Zr₃HfC₂N₂ (space group Cmmm, No. 65) by PET-OMAD-S (machine-learned potential) -> volume 12.1 Å3/atom
Nb₂LuLaO₈ (space group Cm, No. 8) by r2SCAN+D3(BJ)-ATM -> hole effective mass (harmonic mean over directions) 3.029 m_e
Pt2IBr3 (space group P1), -3% biaxial strain in the (001) plane, other dimensions held by DFT-PBEsol (remark: doubtful) -> static k value 11.4
SnCdAg₂S₄ (space group Pm, No. 6), +1.5% axial strain in the [100] direction by DFT-PBEsol (remark: without LO-TO splitting) -> highest Γ-point phonon frequency 338 cm-1